r2SCAN run on Ag4Zn8Al [Pmm2] finished: R(450 nm) = 69 %, R(550 nm) = 66 %, R(633 nm) = 68 %, R(650 nm) = 69 %